DFT results

Crystal  Space group  Theory  Remark  Result
AlGa4Ba4Si3  I-42m, no. 121  vdW-DF2  -  average DOS within approximately ±0.4 eV of the Fermi level 0.454 states/eV per atom
PtFeRe  P3m1, no. 156  DFT (LDA)  not the ground state  net magnetic moment μ 0.0 Bohr magnetons per atom